DFT results

## wurtzite AlN (space group P63mc), O on N's site next to Y on Al's site, charge 0, spin 1/2, about C1 symmetry, nucleus: Al with 4 N at 1.86 to 1.90 Å, 3.09 Å from the atom with the most spin
HSE06 results
remark: this charge is never the stable one; the sign means little, as η is near 1
²⁷Al CQ: 2.21 MHz
EFG asymmetry (Vxx − Vyy)/Vzz: 0.97